Computed values

When neutral Ag_Y in AgAu4Y [F-43m] (24-atom cell, chemical potentials of the pure elements) is calculated with PBEsol, the defect formation energy is 3.0 eV. We ran PBEsol on neutral V_N (next to 3 In and 3 Sc) in InScN2 [R-3m] (32-atom cell, chemical potentials of the pure elements) and found that its defect formation energy is 2.4 eV. We ran PBE on a neutral Ti vacancy (site 1 of 3) in HfW2Ti5C8 [C2/m] (32-atom cell, from the pure elements) and found that its defect formation energy is 6.8 eV. When neutral Li_i in GeBi2Te4 [R3m] (28-atom cell, chemical potentials of the pure elements) is calculated with PET-OMat-S (machine-learned potential) (remark: doubtful: it includes the strain energy of another functional's geometry), the defect formation energy is -1.1 eV. When neutral V_Bi (site 1 of 2) in Bi4S3Te3 [P-1] (30-atom cell, chemical potentials of the pure elements) is calculated with MACE-MPA-0+D3(BJ) (machine-learned potential), the defect formation energy is 2.0 eV. We ran LDA on neutral V_O in quartz-type germanium oxide (Ge-rich limit, 27-atom supercell) (remark: doubtful: it includes the strain energy of another functional's geometry) and found that its defect formation energy is 0.7 eV. We ran PBE on neutral V_P (next to 2 Al and 2 Ga) in Al2GaIn2P5 [Cm] (30-atom cell, chemical potentials of the pure elements) and found that its defect formation energy is 3.8 eV. When neutral V_C in Si2CGe [P-4m2] (32-atom cell, chemical potentials of the pure elements) is calculated with PBE (remark: doubtful), the defect formation energy is 0.4 eV. We ran PBE on neutral P_i in Al5GaP6 [C222] (24-atom cell, chemical potentials of the pure elements) and found that its defect formation energy is 3.2 eV. When a neutral Nb vacancy in A15 Nb3Ge [Pm-3n] (32-atom cell, Nb-rich) is calculated with PET-MAD-S 1.6 (machine-learned potential), the defect formation energy is 1.9 eV. We ran PBE on neutral V_Mg (site 1 of 2) in Mg2Sr [P6_3/mmc] (Mg-rich limit, 36-atom supercell) (remark: doubtful: it includes the strain energy of another functional's geometry) and found that its defect formation energy is 1.1 eV. We ran PET-OMat-S (machine-learned potential) on neutral V_Eu in Y2EuSe4 [I-42d] (28-atom cell, chemical potentials of the pure elements) and found that its defect formation energy is 3.6 eV. When neutral In_Sc in InCu2ScO4 [P-3m1] (32-atom cell, chemical potentials of the pure elements) is calculated with PBEsol, the defect formation energy is 5.3 eV. When neutral Al_Cu in Al4CuCo [P4/mmm] (24-atom cell, chemical potentials of the pure elements) is calculated with SCAN (remark: doubtful: it includes the strain energy of another functional's geometry), the defect formation energy is 1.2 eV. We ran PBEsol on neutral V_Zr in ZrTi3O8 [Pmm2] (48-atom cell, chemical potentials of the pure elements) and found that its defect formation energy is 13.3 eV. We ran PBEsol on a neutral P vacancy in SrSnP [P4/nmm] (24-atom cell, from the pure elements) and found that its defect formation energy is 1.1 eV. We ran PBE on a neutral Li interstitial in Mg2AgCuSb2 [R3m] (24-atom cell, from the pure elements) and found that its defect formation energy is -0.1 eV. We ran r2SCAN on neutral V_As (site 4 of 4) in In5NAs4 [Cm] (30-atom cell, chemical potentials of the pure elements) and found that its defect formation energy is 2.4 eV. We ran TPSS on neutral V_Pd in δ-Al3Pd2 (Al-rich limit, 30-atom supercell) (remark: doubtful: it includes the strain energy of another functional's geometry) and found that its defect formation energy is 0.9 eV. We ran PET-OMAD-S (machine-learned potential) on neutral V_C in 2H-carborundum (Si-rich limit, 36-atom supercell) and found that its defect formation energy is 3.0 eV. We ran r²SCAN+rVV10 on neutral V_Co in CoThSi3 [I4mm] (25-atom cell, chemical potentials of the pure elements) and found that its defect formation energy is 2.9 eV. We ran SevenNet-l3i5+D3(BJ) (machine-learned potential) on a neutral O vacancy (site 2 of 4) in ZrSiO4 [Imm2] (36-atom cell, from the pure elements) and found that its defect formation energy is 5.3 eV. When neutral V_Nb (next to 6 Se) in Nb2SSe3 [P3m1] (24-atom cell, chemical potentials of the pure elements) is calculated with PET-OMAD-S (machine-learned potential) (remark: doubtful: it includes the strain energy of another functional's geometry), the defect formation energy is 4.8 eV. We ran PET-OMat-S (machine-learned potential) on neutral V_Nb in NbTi2CN2 [P3m1] (24-atom cell, chemical potentials of the pure elements) and found that its defect formation energy is 3.0 eV.